First-principles data

## KAuBa2Sb2 (potassium gold barium antimonide) [P-6m2]
mTASK results
DOS near EF (about ±0.4 eV): 0.425 states/eV per atom